Calculated properties

DFT-PBEsol predicts that Mn3Co3Si2 (P-4m2, no. 115) has a theoretical density of 7.648 g/cm3, an average distance from each atom to its closest neighbor of 2.440 Å, an a of 3.450 Å, a lattice parameter c of 7.256 Å and a Si-site bond length averaged over the 12 nearest neighbours of 2.482 Å.
PBE+D3(BJ) gives Ti4SSe6Te (Pm, no. 6) a theoretical density of 5.333 g/cm3, an average distance from each atom to its closest neighbor of 2.532 Å, an a of 6.014 Å, a cell length b of 3.420 Å, a lattice parameter c of 12.49 Å and a β (conventional cell) of 90.01 degrees.
DFT-PBEsol predicts that Sr3Hf2TaO9 (P-3m1, no. 164) has a theoretical density of 7.753 g/cm3, an average distance from each atom to its closest neighbor of 2.188 Å, an a of 5.759 Å, a lattice parameter c of 7.045 Å and a Ta-site bond length averaged over the 6 nearest neighbours of 2.001 Å.
DFT-PBE predicts that Sr4AlSbO8 (C2/m, no. 12) has a theoretical density of 5.297 g/cm3, an average distance from each atom to its closest neighbor of 2.120 Å, an a of 13.18 Å, a cell length b of 3.957 Å, a lattice parameter c of 7.903 Å and a β (conventional cell) of 107.4 degrees.
DFT-PBEsol gives NiSi (Cmmm) a theoretical density of 6.517 g/cm3, an average distance from each atom to its closest neighbor of 2.426 Å, an a of 3.989 Å, a cell length b of 4.011 Å, a lattice parameter c of 2.764 Å and a Ni-site bond length averaged over the 7 nearest neighbours of 2.430 Å. As measured, NiSi (orthorhombic, Pnma) has a density of 5.97 g/cm³ (calculated from X-ray lattice constants).
DFT-PBEsol gives TaW4N5 (P-6m2, no. 187) a theoretical density of 16.05 g/cm3, an average distance from each atom to its closest neighbor of 2.183 Å, an a of 2.862 Å, a lattice parameter c of 14.39 Å and a W-site bond length averaged over the 6 nearest neighbours of 2.188 Å.
DFT-PBEsol gives chalcopyrite copper gallium telluride (I-42d, no. 122) a theoretical density of 6.017 g/cm3, an average distance from each atom to its closest neighbor of 2.567 Å, an a of 5.988 Å, a lattice parameter c of 11.96 Å and a Te-site bond length averaged over the 4 nearest neighbours of 2.593 Å. Experimentally, it has a density of 5.99 g/cm³ (chalcopyrite) and a = 6.013, c = 11.93 Å (chalcopyrite, 298 K).
rVV10 predicts that NbZrS2Te2 (P-6m2, no. 187) has a theoretical density of 5.722 g/cm3, an average distance from each atom to its closest neighbor of 2.745 Å, an a of 3.520 Å, a lattice parameter c of 13.62 Å and a Nb-site bond length averaged over the 6 nearest neighbours of 2.541 Å.
DFT-r2SCAN predicts that CuAl2-type AgIn2 (ε_biax = +0.8% in the (001) plane) has a theoretical density of 8.254 g/cm3 and an average distance from each atom to its closest neighbor of 2.932 Å.
DFT-PBE gives LuCo3B2 (P6/mmm, no. 191) a theoretical density of 9.747 g/cm3, an average distance from each atom to its closest neighbor of 2.202 Å, an a of 4.948 Å, a lattice parameter c of 3.001 Å and a Lu-site bond length averaged over the 20 nearest neighbours of 2.893 Å. As measured, it has a = 4.959, c = 3.035 Å (298 K).
DFT-PBE gives MgZn2O3 (Cmc21, no. 36) (Cmc21 configuration, 44% heteroatomic pairs) a theoretical density of 4.561 g/cm3, an average distance from each atom to its closest neighbor of 1.993 Å, an a of 3.300 Å, a cell length b of 17.04 Å and a lattice parameter c of 5.258 Å.
DFT-PBEsol gives HfPtSi4 (Amm2, no. 38) a theoretical density of 8.911 g/cm3, an average distance from each atom to its closest neighbor of 2.585 Å, an a of 4.315 Å, a cell length b of 3.508 Å, a lattice parameter c of 11.96 Å and a Hf-site bond length averaged over the 10 nearest neighbours of 2.776 Å.